Formula  Symmetry  Case  Functional  Remark  Result
oxygen vacancy with 2 incorporated hydrogen atoms near the interface of amorphous HfO2 on amorphous Al2O3  -  z = 0.1 Å into amorphous Al2O3, with z = 0 at interface 1  HSE06 hybrid DFT  one site in one model; the passivant doesn't stay bonded at the defect  net spin moment (charge state +3) 1 μB; largest Hirshfeld spin of one atom, on Hf (charge state +3) 0.39 μB
diamond cubic silicon  Fd-3m, cubic  (In_Si + S_Si) complex, spin state with total moment 0 μB for defect charge +1 and 1 μB for defect charge 0  r2SCAN meta-GGA  this method missed its lab check  transition level above valence band (+1/0) 0.62 eV; transition level below conduction band (+1/0) 0.15 eV
luzonite Ga3AlAs4  P-43m, cubic  Bi_Ga defect, alloy with an ordered atomic arrangement  HSE06 hybrid DFT  -  zero phonon line (hole capture at charge 0) 0.85 eV; relaxation energy (hole capture at charge 0) 0.11 eV; mean phonon energy (hole capture at charge 0) 28 meV; lower bound on the Huang Rhys factor (hole capture at charge 0) 4.0; classical barrier to nonradiative capture (hole capture at charge 0) 1.19 eV; emission peak if radiative (hole capture at charge 0) 0.73 eV
hydroxylated α-Al2O3(0001), with 15.3 bridging OH per nm²  -  band of the Al-O stretch of OH bonded to two Al (5 modes per cell) at the reacting site before the step O-H* + O-HfCl3* → (O)2HfCl2* + HCl (earlier: HfCl4 binds at O-H and loses Cl as HCl), 1.4 nm² cell  r²SCAN+rVV10  not checked against measurements; less sure, as it couples to atoms that were held  infrared intensity (per cell, field normal to the surface) 25 km/mol
boron nitride (BN)  F-43m, cubic  Mg_B defect, spin state with total moment 2 μB for defect charge +1 and 1 μB for defect charge 0  DD-r²SCAN  such values missed their lab check  vertical emission energy if radiative (electron capture at charge +1) 5.93 eV; vertical photoionization energy (hole release from charge +1) 0.75 eV
rock salt magnesium oxide  -  (Al_Mg + F_O) complex, most stable geometry for each charge state  HSE06 hybrid DFT  the pair may not be bound; not checked against measurements  transition level above valence band (+2/0) 5.92 eV; pressure coefficient of the transition level's height above the valence band (+2/0) 28 meV/GPa; pressure coefficient of the transition level's depth below the conduction band (+2/0) 36 meV/GPa
wurtzite GaN  P63mc  Cu on Ga's site, neutral, 2 unpaired electrons, 1e20 defects/cm³, averaged over directions  r²SCAN + T-matrix and Boltzmann transport  this method missed its lab check; leaves out scattering by the defect's spin or reorientation; rough, as its electronic state depends on the k-points  lattice thermal conductivity at 200 K 161 W/(m K); lattice thermal conductivity at 400 K 94.8 W/(m K); lattice thermal conductivity at 600 K 69.3 W/(m K)
zinc sulfide (ZnS)  F-43m, cubic  tensile loading in the [100] direction, uniaxial stress state  r2SCAN meta-GGA  -  volume change (at 1% tensile strain) 0.2 %; volume change (at 2.5% tensile strain) 0.6 %; volume change (at 5% tensile strain) 1.3 %; volume change (at 7.5% tensile strain) 2.0 %; volume change (at 10% tensile strain) 2.8 %; volume change (at 12.5% tensile strain) 3.7 %
HfO2 on SiO2/Si(001)  -  O atom (bonded to 4 Hf at 2.09 to 2.51 Å; 4.2 Å from the defect's centre; 3.6 Å into the amorphous HfO2 from the SiO2/HfO2 interface nearest the channel's upper face) at an O vacancy (charge +2; 4.5 Å into the amorphous HfO2 from the SiO2/HfO2 interface nearest the channel's upper face) in a stack  HSE06 ΔSCF  atoms' shifts narrowly missed their lab check; one small model of the interface; includes a wider rearrangement of the stack; a final state kept from drawing electrons into an empty level  core-level O 1s binding-energy shift (relative to the same atom without the defect) 0.79 eV
Nb/Nb(110), single adatom at a close-packed step  -  -  transition-state theory on RPBE with PBEsol's prefactor  the same calculation in r2SCAN+rVV10 missed its lab check on barriers; the slab's magnetism may be an artefact  rate per path of hopping on the terrace (25 °C) 1.2e+08 s⁻¹; rate per path of hopping on the terrace (100 °C) 8.1e+08 s⁻¹; rate per path of hopping on the terrace (250 °C) 7e+09 s⁻¹; rate per path of hopping on the terrace (400 °C) 2.3e+10 s⁻¹
diamond-cubic Ge  Fd-3m  interstitial Cr, charge +1, 5 unpaired electrons  r2SCAN meta-GGA  -  on-site force constant of Cr (in any direction) 4.0 eV/Å²
titanium disilicide (TiSi2)  Cmcm, orthorhombic  cleavage fracture on (001) planes, C49, lattice axes ordered a < c < b, fracture plane in a 1.78 Å gap between atomic planes, Ti and Si in the outer layer of each face  r2SCAN meta-GGA  -  rigid separation energy (at a rigid opening of 1.05 Å) 2.686 J/m²; rigid separation energy (at a rigid opening of 1.4 Å) 3.054 J/m²; rigid separation energy (at a rigid opening of 1.9 Å) 3.272 J/m²; rigid separation energy (at a rigid opening of 2.6 Å) 3.411 J/m²; rigid separation energy (at a rigid opening of 3.6 Å) 3.513 J/m²; rigid separation energy (rigidly separated, far apart) 3.568 J/m²
cubic BN (F-43m) doped with Ge on 1.56% of the N sites (1.3×10²¹ cm⁻³)  -  neutral impurities periodically arranged on sites of 3m symmetry, undoped crystal's r2SCAN cell dimensions, no spin-orbit interaction  TASK on r²SCAN geometries  not checked against measurements; another form is close in energy, and other methods may prefer it  shift on doping of the lowest level into which the conduction band edge splits (majority spin) -0.089 eV; spectral weight of the lowest level into which the conduction band edge splits (majority spin) 32 %; shift on doping of the second-lowest level into which the conduction band edge splits (majority spin) 0.039 eV; spectral weight of the second-lowest level into which the conduction band edge splits (majority spin) 66 %
amorphous In-Zn-O with In:Zn = 1:2  -  Zn atom (bonded to 4 O at 1.94 to 2.01 Å) (the higher in coupling of 2 such), pristine, quenched model 7  LAK on r²SCAN geometries  such values missed their lab check; a learned potential made the glass  quadrupole coupling C_Q of ⁶⁷Zn -15.3 MHz
amorphous In-Ga-Zn oxide (In:Ga:Zn = 4:1:1)  -  O atom (of those within 4 Å) whose 1s level changes most at an O vacancy (charge 0)  r²SCAN with a full core hole  such values missed their lab check; a learned potential made the glass; some sites may ionize in a larger cell; some sites aren't minima in HSE06; some sites include a lasting rearrangement of the glass  scatter (1σ) of the shift of the centroid of the O K-edge absorption (over 25 sites) 0.18 eV; shift of the centroid of the O K-edge absorption (relative to the same atom without the defect, mean over the 4 sites where it's bonded to 2 In and 1 Ga) -0.20 eV; shift of the centroid of the O K-edge absorption (relative to the same atom without the defect, mean over the 3 sites where it's bonded to 2 In and 1 Zn) 0.03 eV; shift of the centroid of the O K-edge absorption (relative to the same atom without the defect, mean over the 3 sites where it's bonded to 3 In) -0.15 eV; shift of the centroid of the O K-edge absorption (relative to the same atom without the defect, mean over the 3 sites where it's bonded to 3 In and 1 Zn) 0.02 eV; shift of the centroid of the O K-edge absorption (relative to the same atom without the defect, mean over the 6 sites where it's bonded to 4 In) -0.20 eV
monoclinic HfO2  P21/c  Al on Hf's site next to Si on Hf's site, charge 0, spin 1/2, about C1 symmetry, nucleus: Hf with 7 O at 2.03 to 2.32 Å, 2.14 Å from the atom with the most spin  DD-PBE0 on HSE06 geometries  a lower, rearranged state exists  net spin on the atom (in its Voronoi cell) -0.004 electrons
gas-phase dissociative electron attachment e⁻ + MgCpPh → MgCp⁻ + Ph  -  -  B2GP-PLYP-D3(BJ)//ωB97X-D3(BJ)  not checked against measurements  thermochemical threshold energy at 0 K 2.27 eV
amorphous Al2O3 film on amorphous InGa3Zn2O8  -  Ga atom (bonded to 5 O at 1.85 to 2.29 Å; bonded to the added O; 1.4 Å into the amorphous InGa3Zn2O8 from the interface) at interstitial O (charge -2; 0.8 Å into the amorphous InGa3Zn2O8 from the interface) in a stack  PBEsol ΔSCF on HSE06 geometries  atoms' shifts narrowly missed their lab check; one small model of the interface; includes a wider rearrangement of the stack; atoms move off their sites  core-level Ga 2p binding-energy shift (relative to the same atom without the defect) -0.77 eV; initial-state part of the Ga 2p shift (relative to the same atom without the defect) -0.71 eV; final-state (screening) part of the Ga 2p shift (relative to the same atom without the defect) -0.06 eV
a-In–Ga–Zn–O with cation ratio In:Ga:Zn = 5:1:3  -  O atom (bonded to 2 In and 2 Zn at 1.97 to 2.27 Å), pristine, quenched model 6  r²SCAN with semicore states  such values missed their lab check; a learned potential made the glass  quadrupole coupling C_Q of ¹⁷O 2.36 MHz
bare Ta(110)  -  surface Ta atom (bonded to H and 10 Ta, and to C and Al of the adsorbate; 0.1 Å above the adsorbate-free surface's top heavy atom; one of 2 alike) beside the adsorbed product of the step AlMe2* → AlMe* + Me* (earlier: AlMe3 monomer dissociates at its bond to Me), coverage 0.81 per nm²  r²SCAN+rVV10  the product may have lower forms  bond length Ta-H 2.19 Å; shortest bond length Ta-Ta 2.81 Å; longest bond length Ta-Ta 3.41 Å; bond length Ta-C (to the adsorbate) 2.46 Å; bond length Ta-Al (to the adsorbate) 2.77 Å
P42/nmc tetragonal Hf0.5Zr0.5O2 containing 3.12% silicon and 3.12% cerium on the metal sites  -  fully relaxed Hf15Zr15SiCeO64 supercell, one special quasi-random structure  r²SCAN+rVV10  not checked against measurements; the tetragonal cell is distorted, and is tetragonal only on average  mean optical permittivity 4.92
CH3CH2OH* → CH3CH2O* + H* on Ru(0001) precovered with 4.9 C2H5/nm²  -  supercell area of 1.02 nm²  harmonic transition-state theory on optB88-vdW//rev-vdW-DF2  the same calculation in rev-vdW-DF2 missed its lab check on clean surfaces' barriers; the layer has a lower arrangement that the search missed; the layer rearranges into a lower form than its reference; the search may have missed a lower arrangement of the layer; any barrier to entering the layer is left out  log10 of the reaction probability per collision from the gas (300 °C, if the layer doesn't block it) -1.5
In2O3 in the amorphous phase  -  metal with a share of the trapped electrons at an O vacancy (charge 0)  HSE06 ΔSCF on r²SCAN geometries  not checked against measurements; a learned potential made the glass; most sites may ionize in a larger cell; some sites aren't minima in HSE06; some sites include a lasting rearrangement of the glass  core-level In 3d binding-energy shift (relative to its element's mean in the defect-free film, mean over the 11 sites where it's bonded to 5 O) -0.33 eV
4H-silicon carbide  -  (Cl_C + P_C) complex, 4H polytype, charge -1, spin 1/2, on the hexagonal site of C and the quasi-cubic site of C, about C1 symmetry, nucleus: C with 4 Si at 1.86 to 1.89 Å, 4.42 Å from the atom with the most spin  r²SCAN on HSE06 geometries  probably depends on the cell's size  net spin on the atom (in its Voronoi cell) 0.011 electrons